With r2SCAN, we obtain for carbon at the boron position in SrIr2B2 (space group Fddd) (1 in 12) a lattice constant a of 6.049 Å, a lattice constant b of 9.415 Å, a lattice constant c of 10.69 Å, a mean distance from the doped site to its 4 nearest neighbours of 2.074 Å and a change in volume per atom of -0.483 %.
With rVV10, we obtain for phosphorus at the sulfur position (next to 1 Mo and 2 Ti) in TiMo2S3Se3 (space group Cm) (1 in 9) a substitution energy of 1.7 eV.
With HSE06, we obtain for a (100) film of Mg4Pt2Ga3 (about 14 Å thick (on the ordered crystal's own axes)) a density of states within about 0.2 eV of the Fermi level of 0.191 states/eV per atom.
Calculations on MnFe2Co2 (001) (space group Fmmm) (9.9 Å film) with r2SCAN yield a net magnetic moment of 2.6 μB/atom.
Calculations on W8Ir8MnCo15 (space group Cm) with PBEsol yield a density of states within about 0.4 eV of the Fermi level of 0.795 states/eV per atom, a spin polarisation near the Fermi level of 0.41 % and a largest spin moment on one atom of 0.484 μB.
With r2SCAN, we obtain for a neutral Sb-on-V antisite in NbVGe2Sb2 (space group P4mm) (24-atom cell) a mean outward shift of the defect site's first shell of neighbours of 0.134 Å and a largest shift of a host atom of 0.252 Å.
Calculations on the (100) surface of Cs2Te3 (space group Immm) (6.6 Å film) with TASK yield a work function of 3.5 eV.
With HSE06, we obtain for Ag3Te (space group I4/mmm) (remark: doubtful: it includes the strain energy of another functional's geometry) a formation energy of 0.0 eV/atom.
With mBEEF, we obtain for a neutral Sn vacancy in CuAuSn (space group F-43m) (24-atom cell, from the pure elements) (remark: doubtful: it includes the strain energy of another functional's geometry) a formation energy of 1.7 eV.
Calculations on a neutral Al vacancy (site 3 of 3) in Ni6GaAl5 (space group Cmmm) (36-atom cell, from the pure elements) with PBEsol yield a formation energy of 2.8 eV.
With r²SCAN-L, we obtain for HfO2 (010) (space group Pmn21) (10.2 Å film) an electron affinity of 3.8 eV. As measured, HfO2 (phase not stated) has an electron affinity of 2.5 eV.
With PBEsol, we obtain for Ti3FeIr2 (101) (space group P4/mmm) (14.0 Å film) a surface energy of 2.8 J/m2.
Calculations on Ta3Re3S11Cl (space group P1) (close pair) with rMS-RPBEl (remark: doubtful: the average over energy may be far from the value at the Fermi level itself, and can even change the other way) yield a density of states within about 0.4 eV of the Fermi level of 0.277 states/eV per atom.
Calculations on ordered Mg0.375Cd0.25Zn0.375O (space group P3m1) with PBEsol+D3(BJ) yield a theoretical widest gap near the Fermi level of 0.641 eV and a theoretical gap between filled and empty levels of 0.641 eV.
With HSE06, we obtain for neutral interstitial oxygen in Mg3RhCu2 (space group P-3m1) (36-atom cell) a density of states within about 0.4 eV of the Fermi level of 0.306 states/eV per atom.
With r2SCAN, we obtain for Sc3Mn2IrSnGe2 (space group Amm2) a net magnetic moment of 0.8 μB/atom.
With r²SCAN+D3(BJ)-ATM, we obtain for Sc3Zr (0001) (space group P63/mmc) (7.6 Å film) a surface energy of 1.6 J/m2.
Calculations on bismuth at the tin position (site 2 of 4) in ordered SnS1.5Te0.5 (space group Pm) (1 in 8) with PET-OMat-S (machine-learned potential) (remark: doubtful: it includes the strain energy of another functional's geometry) yield a substitution energy of 0.7 eV.
Calculations on Fe4PtNi3 (space group P4/mmm) with r²SCAN+rVV10 yield a density of states within about 0.4 eV of the Fermi level of 0.624 states/eV per atom, a spin polarisation near the Fermi level of -55.36 % and a largest spin moment on one atom of 3.023 μB.
Calculations on a neutral Ge vacancy (site 7 of 11) in SnGe11Si4 (space group P1) (32-atom cell, from the pure elements) with r2SCAN yield a formation energy of 2.8 eV.
Calculations on a freestanding sheet of CoSb2F12 (space group P-1) (1 layer) with rVV10 yield an ionization energy of 8.2 eV.
Calculations on neutral interstitial hydrogen in TiNb2Al2 (space group P4/mbm) (30-atom cell, from the pure elements) with PBEsol yield a formation energy of -1.1 eV.
With r2SCAN, we obtain for silver at the nickel position (5-fold site) in Sr2MnNi3Ge4 (space group C222) (1 in 9) a density of states within about 0.4 eV of the Fermi level of 0.536 states/eV per atom, a spin polarisation near the Fermi level of 2.26 %, a net spin moment of the cell of 10.12 μB and a largest spin moment on one atom of 3.770 μB.
With HSEsol, we obtain for a (10-10) film of Zr6CO2 (about 15 Å thick (on the ordered crystal's own axes), with S for the outermost O) a density of states within about 0.2 eV of the Fermi level of 0.594 states/eV per atom.